DFT results

Crystal  Symmetry  System  Theory  Remark  Result
SnTeSe4  C2/m  at 300 K  r²SCAN+rVV10  -  wavenumber below which vibrational modes carry 50% of the heat current 36 cm^-1; wavenumber below which vibrational modes carry 90% of the heat current 99 cm^-1
BaSi7N10  Pc  -  r2SCAN  signs depend on the cell's orientation  linear electrooptic coefficient r62 (electronic only) -0.16 pm/V; linear electrooptic coefficient r23 (electronic only) -0.06 pm/V; linear electrooptic coefficient r13 (electronic only) 0.22 pm/V; linear electrooptic coefficient r33 (electronic only) -0.02 pm/V; linear electrooptic coefficient r53 (electronic only) 0.19 pm/V; linear electrooptic coefficient r51 (electronic only) 0.22 pm/V